M-phase (P21/c) ZrO2 (100) film with 6 layers of metal ions and vacuum on both sides, H2O coverage of 3 per 28 Å² on each side by one-shot HSE06 on r2SCAN+rVV10 orbitals and geometries (remark: not checked against measurements; some molecules are loosely bound and turn easily; sensitive to the arrangement of H) -> ionisation energy change ΔIE from the bare film (bulk band-edge reference, two-face average) -1.23 eV
Si, Hf_i center, charge 0, spin 1, about C3v symmetry, nucleus: Si with 4 Si at 2.33 to 2.35 Å, 4.54 Å from the atom with the most spin, mean of 6 alike by PBEsol on HSE06 geometries (remark: the ground state is unsure; sensitive to the k-mesh) -> Voronoi atomic spin population ρ 0.011 electrons
H-passivated 4H-SiC(0001) with one H atom per top-layer Si, aniline adsorbed, simulation cell cross-section 0.98 nm² by r2SCAN+rVV10 (remark: not checked against measurements; on the hexagonally stacked one of this polytype's two terraces) -> adsorption energy for molecular (undissociated) adsorption, negative if favorable -0.46 eV
SnH2Cl + Cl⁻ channel of DEA to gaseous SnH2Cl2 by ωB97M-V//ωB97X-D3(BJ) (remark: not checked against measurements) -> thermodynamic threshold energy at 0 K 0.31 eV
wurtzite AlN with Gd on 33.3% of the cation sites, (0001) film at -3% biaxial strain, one quasi-random Al32Gd16N48 cell by GGA-PBEsol (remark: not checked against measurements) -> lattice parameter a 3.254 Å, c-axis length 5.383 Å
Mo3B2 (P4/mbm) by LAK (remark: not checked against measurements) -> ballistic-limit conductance per cross-sectional area, current crossing the (001) plane 0.814 ×10¹⁵ S/m², ballistic-limit conductance per cross-sectional area, current crossing the (100) plane 0.903 ×10¹⁵ S/m², ballistic-limit conductance per cross-sectional area, current crossing the (110) plane 0.870 ×10¹⁵ S/m², ballistic-limit conductance per cross-sectional area, current crossing the (101) plane 0.810 ×10¹⁵ S/m², ballistic-limit conductance per cross-sectional area, current crossing the (111) plane 0.818 ×10¹⁵ S/m², average Sharvin conductance per unit area over all plane orientations 0.857 ×10¹⁵ S/m²
a-InGaO (In:Ga = 1:1), O atom (neighbours Ga at 1.89 Å (which has 4 O), Ga at 2.09 Å (5 O), In at 2.16 Å (6 O), In at 2.21 Å (5 O)), melt-quench model no. 3, without defects, 1 eV smearing, energy calibration from the experimental ZnO peak position by r2SCAN with a full core hole (remark: not checked against measurements; a learned potential made the glass) -> O K-edge XANES peak height (absolute cross section, peak 1 of 4) 0.93 Mb, σ_abs at O K-edge peak 2 of 4 0.85 Mb, peak absorption cross section σ_peak at the oxygen K edge (3rd peak out of 4) 0.84 Mb, O K-edge absorption cross section at the 4th of 4 peaks 0.37 Mb
gaseous HfCp⁺, singlet, cation of: (cyclopentadienyl)hafnium by ωB97X-D3(BJ) (remark: a ground state's spin is unsure) -> Hf partial atomic charge (Hirshfeld) 0.81 e, Hirshfeld fragment charge of Cp 0.19 e